DFT results

Within r2SCAN+rVV10, a surface Cu atom (bonded to 9 Cu, and to B of the adsorbate; level with the adsorbate-free surface's top heavy atom; one of 2 alike) beside the adsorbed product of the step BH3 → BH2* + H* on clean (111) surface of copper (adsorption density 1.14 nm⁻²) (remark: the product may have lower forms) is found to have a lower end of the Cu–Cu bond-length range of 2.51 Å, a length of the longest copper–copper bond of 2.56 Å and a surface–adsorbate Cu–B bond length of 2.12 Å.